Calculations on MgBe3S4 (I-42m) with r²SCAN yield an electron effective mass of 0.43 m_e. With r²SCAN, we obtain for LaAu2Cd9 (I41/amd) a computed band gap of 0.00 eV. Calculations on HfSi5N8 (Cmc21) with HSE yield a formation energy of -1.22 eV/atom. With HSE06+D3, we obtain for Cd4(OH)S3Br (P21/m) a magnetic moment of 0.00 μB/atom. With RPBE, we obtain for the (1 1 0) Ba3GaO surface (Pm-3m) an adsorption energy of N by RPBE of -0.45 eV. With r²SCAN, we obtain for MoAlSi (Pnma) a magnetic moment of 0.00 μB/atom. Calculations on the (1 2 0) MnCo2B surface (Pnma) with r²SCAN yield a surface energy of 2.79 J/m2. With r²SCAN, we obtain for the (10-10) Lu2ReRu3 surface (P63/mmc) a surface energy of 2.20 J/m2. Calculations on Zn7BeTeSe7 (R3m) with r²SCAN yield a density of 5.24 g/cm³, an energy above competing phases of 36 meV/atom and a cohesive energy of 2.92 eV/atom. With r²SCAN, we obtain for hexagonal zinc telluride (P63mc) a magnetic moment of 0.00 μB/atom. Calculations on the (101) surface of TiNb2B4 (Immm) with r²SCAN yield a surface energy of 3.25 J/m2. With r²SCAN, we obtain for the (0001) BaMg3Sb3 surface (P63/mmc) a surface energy of 0.31 J/m2. Calculations on the (111) surface of Ba6RuSn2 (Fm-3m) with r2SCAN+rVV10 yield a surface energy of 0.40 J/m2. Calculations on KNi4Sc16Ge4Te16 (P-6m2) with r2SCAN+rVV10 yield a formation energy of -1.23 eV/atom. With r2SCAN+U, we obtain for CdNiPt3O8 (R-3m) a bulk modulus of 109 GPa. With HSE06, as a correction to r2SCAN+rVV10, we obtain for the (1 0 0) BaTiN2 surface (P21/c) an ionisation energy by HSE06 of 2.23 eV and an electron affinity by HSE06 at the most stable face of -0.33 eV.